According to DFT (r2SCAN), Hf3Al3C5 (space group P63/mmc, hexagonal) (biaxially strained by +1% in the (10-10) plane) has a N(E) within ~0.4 eV of EF of 0.076 states/eV per atom, a strain-induced change in total energy of 3.374 meV atom⁻¹ and an average in-plane stress (tensile positive) of 4.580 GPa.
According to DFT (r2SCAN), Ti5NbN6 (space group C2/m, monoclinic) (biaxially strained by +3% in the (001) plane) has a N(E) within ~0.4 eV of EF of 0.431 states/eV per atom.